crystal, symmetry, functional, remark, result
CaLaS2, P4/mmm, LAK, -, volume 25 Å³/atom
TaVCSi, P-3m1, optB88-vdW, -, volume 13 Å³/atom
AsVO4, "I4_1/amd, tetragonal", PBEsol, -, volume 12 Å³/atom
SrZrP2O8, "P-3m1, trigonal", SevenNet-0 (machine-learned potential), without LO-TO splitting, highest zone-center phonon frequency 1162 cm-1
Na4Zn, "I4/mmm, tetragonal", PET-OMAD-S (machine-learned potential), -, elastic constant C44 7.37 GPa; Poisson's ratio (Hill average) 0.299; longitudinal speed of sound in a polycrystal 3.138 km/s; transverse speed of sound in a polycrystal 1.680 km/s; elastic Debye temperature 179.2 K
ZrNi3Si2, "P6/mmm, hexagonal", PET-OMat-S (machine-learned potential), -, formation energy -0.7 eV/atom
NaGaPbO4, I-4, MS0, -, formation energy -1.4 eV/atom
Cs2MgIBr3, "Immm, orthorhombic", PET-OMAD-S (machine-learned potential), -, formation energy -1.7 eV/atom